* FePt3 (I4/mmm), (100) face, 5.8 Å thick layer: MACE-MPA-0 (machine-learned potential) surface energy 2.1 J/m²
* ScAu3 (Pmmn), (100) face, 4.8 Å thick layer: WC surface energy 1.4 J/m²
* BaCa2Mg2In2 (R-3m), (11-20) face, 5.1 Å thick layer: AM05 (remark: doubtful: it includes the strain energy of another functional's geometry) surface energy 0.7 J/m²
* PtPd4Cu4 (I4/mmm), (110) face, 11.4 Å thick layer: HSEsol (remark: doubtful: it includes the strain energy of another functional's geometry) surface energy 1.7 J/m²
* SrCa2Ga2 (P4/mbm), (101) face, 7.7 Å thick layer: DFT-PBEsol surface energy 0.7 J/m²
* CaBiO2Cl (P2_1/m), (010) face, 4.1 Å thick layer: DFT-r2SCAN surface energy 0.5 J/m²
* PdCo2NiGe2 (P3m1), (11-20) face, 6.0 Å thick layer: DFT-PBEsol surface energy 1.8 J/m²
* ordered Cd0.6Zn0.4S0.4Te0.6 (R3m), (11-20) face, 6.4 Å thick layer: DFT (LDA) (remark: doubtful: it includes the strain energy of another functional's geometry) surface energy 0.3 J/m²
* FeCo2Ni4 (R3m), (11-20) surface, 6.1 Å film: EAM (force field) surface energy 2.1 J/m²
* Cs2AgAuCl2Br4 (I4/mmm), (100) surface, 7.5 Å film: PET-OMat-S+D3(BJ) (machine-learned potential) surface energy 0.2 J/m²
* potassium chromium disulfide (P-3m1), (10-10) face, 12.4 Å thick layer: DFT-PBEsol surface energy 0.5 J/m²
* Li5CuO4 (P-1), (100) face, 6.6 Å thick layer: SevenNet-0 (machine-learned potential) surface energy 0.5 J/m²
* CsScMnBr6 (P312), (11-20) face, 13.6 Å thick layer: DFT-HSE06 surface energy 0.1 J/m²
* Co4Ni3 (Immm), (100) face, 4.9 Å thick layer: DFT-PBEsol surface energy 2.8 J/m²
* NbCo3 (Pmmn), (100) surface, 8.2 Å film: DFT-r2SCAN (remark: doubtful: it includes the strain energy of another functional's geometry) surface energy 2.3 J/m²
* Zn5S4Te (I-4), (100) surface, 8.7 Å film: r2SCAN+D3(BJ) surface energy 1.1 J/m²
* Co2AgCu (R3m), (11-20) face, 5.2 Å thick layer: DFT-PBEsol surface energy 1.8 J/m²
* cadmium(II) oxide (Fm-3m), (001) face, 21.2 Å thick layer: SevenNet-0 (machine-learned potential) surface energy 0.5 J/m²; vs lab value: CdO (Fm-3m): mean surface energy = 0.5 J/m² (rough surface enthalpy from heat of dissolution of powder, heat of solution calorimetry)
* Ni6Zn2Ge (P-62m), (10-10) face, 17.6 Å thick layer: r2SCAN+rVV10 surface energy 2.2 J/m²
* CaRhP (I4_1md), (110) face, 10.2 Å thick layer: DFT-PBEsol surface energy 1.2 J/m²
* copper bismuthate (I4/mmm), (100) face, 5.9 Å thick layer: DFT-PBEsol surface energy 0.8 J/m²
* MgLaYAg (P4mm), (110) face, 5.3 Å thick layer: DFT-PBEsol surface energy 1.0 J/m²
* Al3AsSb2 (I-4m2), (100) surface, 10.6 Å film: HISS (remark: doubtful: it includes the strain energy of another functional's geometry) surface energy 0.7 J/m²
* HfPtAl (P-62m), (10-10) surface, 6.1 Å film: DFT (LDA) (remark: doubtful: it includes the strain energy of another functional's geometry) surface energy 2.4 J/m²